First-principles data

PBEsol predicts that indium solute at the Σ3[11̄0](111) symmetrical tilt grain boundary in body-centered cubic molybdenum (A = 0.69 nm² per solute) (remark: the same calculation in r2SCAN missed its lab check) has a segregation energy from a substitutional site in bulk Mo (negative if bound) (most stable site) of -1.03 eV.